Simulation summary

ordered GaP0.8As0.2 (space group I-4m2, no. 119), keeping the In5P4As lattice | LAK (remark: doubtful: the gap is so narrow that the bands may be inverted) | reciprocal of the direction-averaged inverse hole effective mass 0.049 mₑ
Pb2ZnSSe2 (space group I-4m2), on the lattice of Cd2ZnSSe2 | DFT-r2SCAN (remark: doubtful) | reciprocal of the direction-averaged inverse hole effective mass 0.523 mₑ
ScAlO3 (space group R32), at 2 GPa | DFT-PBEsol (remark: doubtful) | reciprocal of the direction-averaged inverse hole effective mass 1.742 mₑ
alpha-lithium gallate, +2.4% strain applied along the [11-20] axis | DFT-PBEsol (remark: doubtful) | reciprocal of the direction-averaged inverse hole effective mass 1.606 mₑ
pyrite-type HAlO2, +0.8% strain applied along the [001] axis | DFT (LDA) | reciprocal of the direction-averaged inverse hole effective mass 1.081 mₑ
ordered Zr0.5Ti0.5O2 (space group I4_1/amd, no. 141), under biaxial strain of +0.5% in the (100) plane | DFT (LDA) | reciprocal of the direction-averaged inverse hole effective mass 2.946 mₑ
tin disulfide (space group Fd-3m, no. 227), -0.8% strain applied along the [111] axis | DFT-PBEsol | reciprocal of the direction-averaged inverse hole effective mass 0.778 mₑ | E(ε) − E(0) 0.410 meV atom⁻¹ | uniaxial normal stress (compression negative) -0.656 GPa
KScHf2O6 (space group Amm2) | DFT-r2SCAN | reciprocal of the direction-averaged inverse hole effective mass 1.782 mₑ
Ba2SrSi6N2O12 (space group P3, no. 143) | GLLB-SC | reciprocal of the direction-averaged inverse hole effective mass 2.229 mₑ
beta-quartz germanium dioxide (space group P6_222, no. 180) | DFT-PBEsol (remark: doubtful) | reciprocal of the direction-averaged inverse hole effective mass 3.486 mₑ
spinel silicon nitride | DFT-PBE | reciprocal of the direction-averaged inverse hole effective mass 0.811 mₑ
Li7TaO6 (space group R3, no. 146), +4.5% strain applied along the [0001] axis | AM05 (remark: doubtful) | reciprocal of the direction-averaged inverse hole effective mass 1.354 mₑ
H2ZnSO5 (space group P-1), -3.6% biaxial strain in the (100) plane | DFT-PBEsol | reciprocal of the direction-averaged inverse hole effective mass 2.190 mₑ | E(ε) − E(0) 12.43 meV atom⁻¹ | average in-plane stress (tensile positive) -5.358 GPa
α-cristobalite silica, [110], [001] shear strain component = +2.25% | DFT (LDA) | reciprocal of the direction-averaged inverse hole effective mass 1.722 mₑ
MgCd3S2Se2 (space group P3m1, no. 156) | DFT-r2SCAN | reciprocal of the direction-averaged inverse hole effective mass 0.396 mₑ | Hill shear modulus 16.55 GPa | Hill-averaged Young's modulus 45.11 GPa | elastic stiffness c11 77.85 GPa | elastic stiffness c12 46.02 GPa
WSSe (space group P-6m2, no. 187) | DFT-r2SCAN | reciprocal of the direction-averaged inverse hole effective mass 0.678 mₑ